Simulation summary

SevenNet-0+D3(BJ) (machine-learned potential) run on zircon-type lutetium orthovanadate (space group I41/amd), +1.6% biaxial strain in the (001) plane finished: E_strain = 4.954 meV atom⁻¹, avg. in-plane stress (+ = tension) = 3.756 GPa
PBE0 run on Zn6CdS7 (space group R3m) finished: volume per atom = 20.6 Å3/atom